Computed values

r2SCAN gives chlorine interstitial at the MoSi2(110)/Si(111) interface (1.95×10¹⁴ cm⁻²) (remark: another sort of site lies lower; a nearly equal site gives another shift; the contact is strongly strained; a lone dopant may differ; an idealized interface; this method failed its lab check) an energy of the interstitial configuration in the interior of silicon, measured from the primary interface site of 2.41 eV, an E(Si site, 1st atomic layer of MoSi2) − E(main interface site) of -0.75 eV, an E(interstitial at interface) − E(main interface site) of 0.00 eV, an interstitial energy in the MoSi2 interior with respect to the main interface site of 9.07 eV and a substitutional impurity energy on the silicon site in the bulk region of MoSi2, referenced to the principal interface site of 4.17 eV.
r2SCAN gives chlorine interstitial at the NiSi(010)/Si(001) interface (1.69×10¹⁴ cm⁻²) (remark: another sort of site lies lower; a lone dopant may differ; an idealized interface; this method failed its lab check) an energy of the interstitial configuration in the interior of silicon, measured from the primary interface site of 2.08 eV, a solute energy relative to the main interface site (Si site, second atomic layer on the Si side) of -0.11 eV, an E(Si site, 1st atomic layer of NiSi) − E(main interface site) of -0.08 eV, an interstitial energy in the NiSi interior with respect to the main interface site of 3.62 eV and a substitutional impurity energy on the silicon site in the bulk region of NiSi, referenced to the principal interface site of 1.98 eV.
r2SCAN predicts that fluorine interstitial at the NiSi(010)/Si(001) interface (1.69×10¹⁴ cm⁻²) (remark: another sort of site lies lower; a lone dopant may differ; an idealized interface; this method failed its lab check) has an energy of the interstitial configuration in the interior of silicon, measured from the primary interface site of 1.37 eV, an E(interstitial at interface) − E(main interface site) of 0.00 eV, an E(Si site, 1st atomic layer of NiSi) − E(main interface site) of -0.70 eV, an interstitial energy in the NiSi interior with respect to the main interface site of 2.78 eV and a substitutional impurity energy on the nickel site in the bulk region of NiSi, referenced to the principal interface site of 1.99 eV.